ScSiS3 (No. 162); DFT-LDA; bulk modulus K 40 GPa
MgBAsO5 (No. 152); HSE12s; calculated minimum vertical band gap 5.078 eV